Computed values

Q: What does r2SCAN give for LaAuSi (P63/mmc)?
A: The mean Bader basin volume (La) is 21.9 Å³, the mean Bader basin volume (Au) is 26.8 Å³ and the mean Bader basin volume (Si) is 21.5 Å³.